crystal & symmetry & system & functional & V/N [Å³ per atom] \\
\hline
Ge2Sc2S5 & P-3m1 & - & DFT (LDA) & 19 \\
Ni3Pd2PtSi3 & Amm2 & (010)-plane biaxial strain: +1.6% & DFT (PBE) & 13 \\